Computed values

HSE06 predicts that FeMnBaP₂ [I4̄m2, tetragonal] (remark: doubtful) has a highest spin magnetic moment among all atomic sites of 3.466 μB. r²SCAN gives TiAl2 [I4/mmm] an a of 2.888 Å and a c-axis lattice parameter of 11.48 Å. PBEsol predicts that the (101) face of Al₂BaGe₂ [I4/mmm, tetragonal] (slab thickness = 8.1 Å) has a mean distance to the closest neighbouring atom of 2.706 Å, a height difference between the highest and lowest nuclei in the film of 6.814 Å and a minimum nearest-neighbour distance of 2.494 Å. PET-OMat-S (machine-learned potential) predicts that Ag₄Au₄Pt [I4/mmm, tetragonal] has a formation energy of -0.06 eV/atom. PBEsol gives a neutral O monovacancy (site 1 of 2) in RhIrLa₂P₂O₂ [P4̄m2, tetragonal] (supercell of 32 atoms) a DOS near EF (about ±0.4 eV) of 0.476 states/eV per atom. MACE-MPA-0 (machine-learned potential) predicts that Ru₆Mn₂NbTa₃ [I4mm, tetragonal] has a formation energy of -0.27 eV/atom. TM predicts that Co at the Ni position in Ni₂Mg [Fd3̄m, cubic] (substituted fraction x = 1/16) has a DOS near EF (about ±0.4 eV) of 0.914 states/eV per atom, a spin polarization P close to the Fermi level of -9.00 % and a highest spin magnetic moment among all atomic sites of 1.312 μB. PBEsol predicts that AuBa₂Se [Pmmn, orthorhombic] has a formation energy of -1.27 eV/atom. optB88-vdW gives CoMo₂Nb₃ [P4/mmm, tetragonal] a DOS near EF (about ±0.4 eV) of 0.932 states/eV per atom. SevenNet-l3i5 (machine-learned potential) predicts that the (11-20) surface of KPtF6 [R-3m] (11.4 Å film) has a surface formation energy of 0.07 J/m2. r²SCAN gives neutral antisite Hf on the Pd sublattice in Al₂Ni₃PdHf₂ [P3m1, trigonal] (supercell of 32 atoms) a mean outward NN displacement Δr around the defect of 0.071 Å and a greatest distance moved by any host atom of 0.233 Å. PBEsol predicts that Zr at the Tl position in OsTl₂PbO₆ [R3̄, rhombohedral] (substituted fraction x = 1/6) (remark: doubtful) has a substitution energy of -6.88 eV. r²SCAN predicts that a neutral Sb monovacancy (site 1 of 2) in In₃NPSb [Cm, monoclinic] (supercell of 36 atoms) has a DOS near EF (about ±0.4 eV) of 0.096 states/eV per atom. r²SCAN gives CuPdYLa [F4̄3m, cubic] an a of 7.159 Å, a D_calc of 7.201 g/cm3, a mean distance to the closest neighbouring atom of 3.100 Å and a minimum nearest-neighbour distance of 3.100 Å. PBEsol0 gives a neutral Cd interstitial in HgCd₂O₃ [Cm, monoclinic] (supercell of 30 atoms) a calculated width of the largest electronic gap close to EF of 1.870 eV and a calculated energy of the lowest unoccupied state relative to the highest occupied state of 1.870 eV. r2SCAN+rVV10 gives Ti at the vanadium position in Au₂VNb₂ [I4/mmm, tetragonal] (substituted fraction x = 1/5) a DOS near EF (about ±0.4 eV) of 0.705 states/eV per atom. HSEsol gives a (101̄0) slab of Zr₆CO₂ (thickness: approx. 15 Å, indexing: ordered cell, substitution: Se for outermost O) an electron work function of 3.65 eV. PBEsol predicts that Sb substituting for Sn in Pb4SnS4Se [C2] (1 in 5) (remark: doubtful: it relaxed to a cell whose proportions differ from the given one's by over 8%) has a substitution energy of 0.83 eV. BEEF-vdW predicts that NbZr₃Te₈ [R3̄m, rhombohedral] has an atomic volume of 32.1 A^3/atom. HISS+SOC predicts that the (010) face of CeSr₂O₄ [Pbam, orthorhombic] (slab thickness = 10.3 Å) has an electron affinity of 0.99 eV. r²SCAN predicts that Sn₂HgCd₃Si₂P₈ [C2, monoclinic] has an average distance from Hg to its 4 nearest neighbors of 2.521 Å and an average distance from Cd to its 4 nearest neighbors of 2.571 Å. HSE12s predicts that the (001) surface of Pd6Au2Ag [C2/m] (7.9 Å film) has a calculated electronic band gap of 0.00 eV. HSE06 predicts that a neutral O monovacancy (site 3 of 3) in CaSe₂O₅ [C2/c, monoclinic] (supercell of 32 atoms) has a mean outward NN displacement Δr around the defect of 0.071 Å and a greatest distance moved by any host atom of 0.831 Å. PBEsol gives neutral antisite Al on the Co sublattice (8-fold site) in Al₂Co₃Ir₂Ti [P4̄m2, tetragonal] (32-site supercell, all Δμ = 0 relative to the elemental phases) a ΔEf of -1.96 eV.